[DFT-PBEsol] In5GaAs6 (space group P31m): lowest optical phonon at the zone centre (negative if imaginary) = 40.07 cm⁻¹
[DFT-r2SCAN] AgInS2 (space group P-4m2): density = 4.855 g/cm³, mean distance to the nearest neighbour = 2.503 Å [measured: AgInS2 (chalcopyrite, I-42d): density 5 g/cm³ (low-temperature form)]
[r²SCAN+rVV10] LiTaO3 (space group P4/mbm) (remark: doubtful: it includes the strain energy of another functional's geometry): energy of formation = -2.9 eV per atom [measured: LiTaO3 (hexagonal, R3c): formation enthalpy -1419.2 kJ/mol (298 K)]
[r²SCAN+rVV10] lithium gallium telluride LiGaTe₂ (space group R3m): calculated band gap = 0.0 eV [measured: LiGaTe2 (chalcopyrite, I-42d): band gap 2.41 eV (single crystal, 298 K)]